DFT results

## gallium(III) arsenide, vacancy–selenium defect pair (Va<sub>Ga</sub>–Se<sub>As</sub>), charge -1, spin 1/2, about Cs symmetry, nucleus: Ga with 4 As at 2.46 to 2.50 Å, 2.47 Å from the atom with the most spin, mean of 2 alike
hybrid DFT (HSE06) results
remark: probably depends on the cell's size; the isotropic part lacks core polarization
isotropic hyperfine parameter a(⁶⁹Ga): 23.7 MHz
⁶⁹Ga anisotropic hyperfine parameter b (A∥ = a + 2b): 10.7 MHz